According to PBEsol on rescaled r²SCAN geometries, a free-standing 0.96 nm diameter [100] nanowire of Mo3Si in Pm-3n (24 atoms per repeat, as Mo18Si6) (remark: not checked against measurements) has an excess energy over the bulk crystal (0 K) of 1.219 eV/atom and an excess energy per nominal surface area (0 K) of 3.23 J/m².